Calculated properties

[DFT (r2SCAN)] VTaI6 (Fdd2): G = 5 GPa, Young's modulus (Y) = 13 GPa